Calculated properties

compound & system & functional & remark & result \\
\hline
Si on Ga's site with added H near the interface of Al2O3 on Al0.25Ga0.75N(0001) & 3.4 Å into the Al0.25Ga0.75N from interface 1, the Ga face, (0001), of Al0.25Ga0.75N against Al2O3 & DFT-r2SCAN & one site in one model; the passivant doesn't stay bonded at the defect; the same calculation in HSE06 missed its lab check & thermodynamic charge transition level ε(+2/0) referenced to the Al₀.₂₅Ga₀.₇₅N valence band maximum 2.03 eV \\
an N dangling bond (backed by three Ga) with added F near the interface of SiO2 on the polar faces of Al0.25Ga0.75N & 1.1 Å into the Al0.25Ga0.75N from interface 2, the N face, (000-1), of Al0.25Ga0.75N against SiO2 & DFT-HSE06 & one site in one model; a lower structure may be missing; the passivant doesn't stay bonded at the defect; the defect moves or rebonds away from this site; a nearby site is lower; a lower state of another sort isn't counted; this method missed its lab check & thermodynamic charge transition level ε(0/-1) referenced to the Al₀.₂₅Ga₀.₇₅N valence band maximum 1.43 eV \\
Al dangling bond backed by three N, with the Al replaced by Zn, near the Si₃N₄/polar Al₀.₂₅Ga₀.₇₅N interfaces & 0.7 Å into the Al0.25Ga0.75N from interface 1, the metal face, (0001), of Al0.25Ga0.75N against Si3N4 & TASK & one site in one model; one charge is only metastable; the same calculation in HSE06 missed its lab check & thermodynamic charge transition level ε(0/-1) referenced to the Al₀.₂₅Ga₀.₇₅N valence band maximum 3.82 eV; thermodynamic charge transition level ε(-1/-2) referenced to the Al₀.₂₅Ga₀.₇₅N valence band maximum 4.55 eV \\